Q: What does r²SCAN+rVV10 with HSE06 band edges give for P63/mmc TaS2(0001) on Ia-3d Y3Al5O12(100) (remark: this method failed a lab check: a barrier's change between two metals on one substrate)?
A: The electron barrier is 3.47 eV and the hole barrier is 2.77 eV.

Task: estimate the r²SCAN+rVV10 with HSE06 band edges result for the monoclinic Ni<sub>3</sub>Sn<sub>4</sub>(100)/rhombohedral Ga<sub>2</sub>O<sub>3</sub>(01-12) contact (remark: this method failed a lab check: a barrier's change between two metals on one substrate).
Answer: electron barrier 1.03 eV and hole barrier 3.60 eV

Q: What does r²SCAN with HSE06 band edges give for a NiSi/Si(001) stack, with Ag segregated at the interface (remark: this method failed its lab check)?
A: The electron barrier is 0.55 eV and the hole barrier is 0.57 eV.

Q: What does r²SCAN+rVV10 with HSE06 band edges give for the orthorhombic SrRuO<sub>3</sub>(010)/orthorhombic FeP<sub>2</sub>(101) contact (remark: this method failed a lab check: a barrier's change between two metals on one substrate)?
A: The electron barrier is 0.53 eV and the hole barrier is 1.08 eV.

Task: estimate the r2SCAN meta-GGA result for Zr_Mo substitutional defect at the interface between MoSi<sub>2</sub>(001) and Si(110) (at a coverage of 1.59 × 10¹⁴ atoms cm⁻²) (remark: the contact is strongly strained; an idealized interface; this method failed its lab check).
Answer: energy relative to the main interface site (as an interstitial, in the interior of Si) 4.08 eV, energy relative to the main interface site (in place of Mo, in the second atomic layer of MoSi2) 0.00 eV and energy relative to the main interface site (in place of Mo, in the interior of MoSi2) 1.64 eV

Q: What does r²SCAN+rVV10 give for a cubic Pd<sub>3</sub>Sn(110)/tetragonal ZnSnAs<sub>2</sub>(110) stack (remark: this method failed a lab check: work of separation)?
A: The work of separation is 2.41 J/m².

Q: What does r²SCAN with HSE06 band edges give for a Cr<sub>3</sub>Ge/BP(110) stack (remark: this method failed its lab check)?
A: The electron barrier is 1.49 eV and the hole barrier is 0.46 eV.

Task: estimate the r2SCAN meta-GGA result for Lu<sub>0.8</sub>Hf<sub>0.2</sub>O<sub>1.6</sub> in contact with Ge (remark: a learned potential made the glass; this method failed its lab check).
Answer: insulator density 9.292 g/cm³ and insulator's optical permittivity 3.752

Q: What does dielectric-dependent PBE0 give for Nb<sub>0.6</sub>Sc<sub>0.4</sub>O<sub>1.8</sub>N<sub>0.2</sub> in contact with InAs (remark: a learned potential made the glass; this method failed its lab check)?
A: The calculated insulator gap is 4.768 eV.

Q: What does r²SCAN with HSE06 band edges give for a largely disordered Cd<sub>3</sub>Mo/HfO<sub>2</sub> gate stack, with 4.5 O/nm² at the interface (remark: a learned potential made the glass; doubtful)?
A: The hole barrier is 3.298 eV.

Task: estimate the r²SCAN+rVV10 result for a tetragonal Sn(101)/tetragonal NbO<sub>2</sub>(100) stack (remark: this method failed a lab check: work of separation).
Answer: work of separation 0.65 J/m²

Task: estimate the r²SCAN+rVV10 with HSE06 band edges result for I4/mcm Hf2Si(101) on P63/mmc GaSe(0001) (remark: this method failed a lab check: a barrier's change between two metals on one substrate).
Answer: electron barrier 0.42 eV and hole barrier 1.38 eV